Calculated properties

| Formula | Space group | Theory | Electrical resistivity at 300 K [μΩ cm] |
|---|---|---|---|
| Sc$_{2}$TiN$_{3}$ | P$\bar{3}$m1, trigonal | DFT (PBEsol) | 18.8 |
| Tb$_{3}$Cu$_{4}$Sn$_{2}$Ge$_{2}$ | Immm, orthorhombic | DFT (r2SCAN) | 20.6 |
| LiPd6Te | I4/mmm | DFT (r2SCAN) | 11.9 |
| NbTcAl | P4/nmm, tetragonal | DFT (r2SCAN) | 16.4 |
| YAg4Al2 | I4/mmm | DFT (r2SCAN) | 19.5 |
| Tm$_{4}$GaS$_{2}$ | Cmcm, orthorhombic | DFT (r2SCAN) | 89.8 |
| NdCd$_{6}$ | P4/mmm, tetragonal | DFT (PBEsol) | 48.7 |
| rock-salt ScSe | Fm-3m | DFT (PBEsol) | 40.7 |
| NiPt$_{3}$Si$_{4}$ | Pm, monoclinic | DFT (r2SCAN) | 21.9 |
| W$_{3}$Mo$_{13}$ | Amm2, orthorhombic | DFT (r2SCAN) | 7.3 |
| Ca$_{2}$Cu$_{3}$AlGe$_{4}$ | P$\bar{4}$m2, tetragonal | DFT (r2SCAN) | 13.1 |
| Tb$_{5}$As$_{4}$S | I4/m, tetragonal | DFT (r2SCAN) | 19.4 |